Computed values

According to DFT (PBEsol), monoclinic Li$_{4}$SiCO$_{6}$ in C2 (remark: doubtful: it includes the strain energy of another functional's geometry) has a heat of formation of -2.05 eV per atom.
At the DFT (PBE) level, trigonal Al$_{4}$TiC$_{4}$ in P$\bar{3}$m1 (at the lattice parameters of Al$_{4}$ZrC$_{4}$) shows an average DOS within approximately ±0.4 eV of the Fermi level of 0.154 states/eV per atom.
At the rev-vdW-DF2 level, trigonal Ge$_{2}$SbGaTe$_{5}$ in P3m1 shows an a-axis length of 4.200 Å, a unit cell dimension c of 16.66 Å, a calculated density of 6.360 g/cc, a mean nearest-neighbor separation of 2.928 Å, a min. Te–1NN distance of 2.789 Å and a longest center-to-vertex distance in the Te coordination polyhedron of 3.188 Å.
According to DFT (PBEsol), a sheet of PbCrTe3 has an average DOS within approximately ±0.2 eV of the Fermi level of 0.461 states/eV per atom, a spin polarisation of the electronic states near the Fermi level of -0.59 % and a highest spin magnetic moment among all atomic sites of 2.883 μB.
According to PET-OMat-S (machine-learned potential), monoclinic TaNbC in P2/m (remark: without LO-TO splitting) has a maximum zone-center phonon frequency (no LO-TO splitting) of 662 cm⁻¹.
According to PBE+U, orthorhombic CaVMn$_{2}$O$_{7}$ in Pmmn has a net spin moment of 0.64 Bohr magnetons per atom.
According to DFT (PBEsol), monoclinic YScSi$_{2}$O$_{7}$ in C2 has a min. Sc–1NN distance of 2.095 Å and a longest center-to-vertex distance in the Sc coordination polyhedron of 2.137 Å.
At the DFT (PBEsol) level, CaCoSi$_{2}$O$_{6}$ pyroxene (+2% strain along the [010] axis, no transverse cell relaxation) shows a net spin moment of 0.30 Bohr magnetons per atom.